Simulation summary

- *IrF6 → *IrF5 + *F on NH*-precovered Ir(211), 7.3 NH* nm⁻², 1.09 nm² cell: harmonic transition-state theory on optB88-vdW//rev-vdW-DF2 (remark: the same calculation in rev-vdW-DF2 missed its lab check on clean surfaces' barriers; the layer rearranges into a higher form than its reference, and a lower one may exist; may be too fast, as any rise to the separated fragments isn't counted) log10 of the reactive uptake coefficient at 300 °C, excluding site blocking by the layer 0.0
- reaction Ru(dmbd)(CO)3* → Ru(dmbd)(CO)2* + CO* on Ru(10-15) precovered with 5.9 NH per nm², 1.69 nm² cell, dmbd: 2,3-dimethylbutadiene: harmonic transition-state theory on optB88-vdW//rev-vdW-DF2 (remark: the same calculation in rev-vdW-DF2 missed its lab check on clean surfaces' barriers; the barrier may be far too high, as the path may not begin at the reactant's lowest pose; the layer rearranges into a higher form than its reference, and a lower one may exist; the search may have missed a lower arrangement of the layer; the barrier may be far too high, as the top wasn't joined to the reactant; no saddle, as the path falls straight to the products; may be too fast, as any rise to the separated fragments isn't counted) log10 of the reactive uptake coefficient at 300 °C, excluding site blocking by the layer 0.0